DFT results

Crystal & Space group & Case & Functional & Remark & Surface formation energy [J m-2] \\
\hline
NaSrSb & Pnma, No. 62 & (111) surface plane & DFT (r2SCAN) & - & 0.6 \\
Sr2SiO4 & Pnma & (100) surface & DFT (r2SCAN) & - & 1.0 \\
MgHgCd2S4 & I-42m & (102) surface & r2SCAN+rVV10 & - & 0.6 \\
TiVO$_{3}$ & R3c, No. 161 & (11$\bar{2}$0) surface plane & r2SCAN+U+rVV10 & - & 1.9 \\
Lu$_{7}$Bi$_{8}$AlO$_{32}$ & C2, No. 5 & (11$\bar{3}$) surface plane & DFT (r2SCAN) & may be polar & 1.1 \\
M'-LuTaO4 & P2/c & (010) surface & r2SCAN+U & - & 0.8 \\
Ag$_{3}$GeO$_{4}$ & C2, No. 5 & (001) surface plane & DFT (r2SCAN) & - & 0.3 \\
HfSn$_{2}$F$_{8}$ & C2/m, No. 12 & (001) surface plane & r2SCAN+rVV10 & - & 0.1 \\
SrLaNiRuO$_{6}$ & Cm, No. 8 & (111) surface plane & DFT (r2SCAN) & - & 1.4 \\
Mn$_{5}$Ga & C2/m, No. 12 & (20$\bar{1}$) surface plane & DFT (r2SCAN) & - & 1.6 \\
In$_{7}$TaSe$_{20}$ & P1, No. 1 & (110) surface plane & r2SCAN+rVV10 & - & 0.2 \\
Cu2Ga2Te3S & C2 & (101) surface & r2SCAN+rVV10 & - & 0.5 \\
Li2MgSiSe4 & Pmn21 & (120) surface & DFT (r2SCAN) & - & 0.3 \\
HoGaO3 & Pnma & (140) surface & DFT (r2SCAN) & - & 1.6 \\
Fe2Ga3 & I4/mmm & (001) surface & DFT (r2SCAN) & - & 1.1 \\
Ba$_{8}$Sr$_{7}$Rh(O$_{2}$)$_{16}$ & P1, No. 1 & (11$\bar{1}$) surface plane & DFT (r2SCAN) & - & 0.4 \\
calcium metagermanate perovskite & Pnma, No. 62 & (120) surface plane & DFT (r2SCAN) & - & 1.1 \\
CePtSi2 & Cmcm & (101) surface & DFT (r2SCAN) & - & 1.4 \\
Hg2ZnTe3 & Cc & (22-1) surface & DFT (r2SCAN) & - & 0.2 \\
AgScSe$_{2}$ & P3m1, No. 156 & (11$\bar{2}$0) surface plane & r2SCAN+rVV10 & - & 0.7 \\
Ti$_{4}$VGa$_{3}$ & I4/mmm, No. 139 & (101) surface plane & DFT (r2SCAN) & - & 2.1 \\
Mo$_{2}$Si & I4/mcm, No. 140 & (101) surface plane & DFT (r2SCAN) & - & 2.5 \\
CdBe$_{4}$Te$_{5}$ & I$\bar{4}$, No. 82 & (132) surface plane & DFT (r2SCAN) & - & 0.4 \\
Ta$_{3}$Al & Pm$\bar{3}$n, No. 223 & (110) surface plane & DFT (r2SCAN) & - & 2.5 \\
I$_{3}$Br & P$\bar{1}$, No. 2 & (012) surface plane & r2SCAN+rVV10 & - & 0.1 \\
Rh$_{2}$BiSb & P$\bar{6}$m2, No. 187 & (21$\bar{3}$0) surface plane & r2SCAN+rVV10 & - & 1.3 \\
VAu4 & I4/m & (231) surface & DFT (r2SCAN) & - & 1.2 \\
MgMoN$_{2}$ & P6$_{3}$/mmc, No. 194 & (0001) surface plane & DFT (r2SCAN) & - & 2.7 \\
Ba$_{3}$Sb$_{4}$ & Fdd2, No. 43 & (010) surface plane & r2SCAN+rVV10 & - & 0.5 \\
Nb$_{2}$B$_{3}$ & Cmcm, No. 63 & (170) surface plane & DFT (r2SCAN) & - & 2.7 \\
Ti$_{3}$SnC$_{2}$ MAX phase & - & (0001) surface plane & DFT (r2SCAN) & - & 1.8 \\
Nd$_{2}$Bi & I4/mmm, No. 139 & (001) surface plane & r2SCAN+rVV10 & - & 0.8 \\